DFT results

r2SCAN run on SrGeWO₆ (P312, no. 149), at 600 K finished: lattice thermal conductivity = 2.2 W/(m K), isotopically pure lattice thermal conductivity = 2.2 W/(m K), lattice thermal conductivity in 100 nm grains = 1.9 W/(m K), lattice thermal diffusivity = 0.79 mm²/s, isochoric heat capacity = 2.83 MJ/(m³ K), heat capacity weighted anharmonic linewidth percent of frequency = 6.4
r2SCAN run on Cr₂GaNaO₈ (C2/m, no. 12), at 300 K finished: lattice thermal conductivity = 2.5 W/(m K), isotopically pure lattice thermal conductivity = 2.5 W/(m K), lattice thermal conductivity in 100 nm grains = 2.1 W/(m K), lattice thermal diffusivity = 1.1 mm²/s, isochoric heat capacity = 2.29 MJ/(m³ K), heat capacity weighted anharmonic linewidth percent of frequency = 4.0
r2SCAN+U run on Fe₂Sr₂BaO₆ (I4/mmm, no. 139), at 600 K finished: lattice thermal conductivity = 2.3 W/(m K), isotopically pure lattice thermal conductivity = 2.3 W/(m K), lattice thermal conductivity in 100 nm grains = 2.0 W/(m K), lattice thermal diffusivity = 0.84 mm²/s, isochoric heat capacity = 2.71 MJ/(m³ K), heat capacity weighted anharmonic linewidth percent of frequency = 7.9
r2SCAN+U run on SrFeP2O7 (P21/c), at 300 K finished: lattice thermal conductivity = 2.2 W/(m K), isotopically pure lattice thermal conductivity = 2.2 W/(m K), lattice thermal conductivity in 100 nm grains = 1.8 W/(m K), lattice thermal diffusivity = 1.0 mm²/s, isochoric heat capacity = 2.16 MJ/(m³ K), heat capacity weighted anharmonic linewidth percent of frequency = 2.1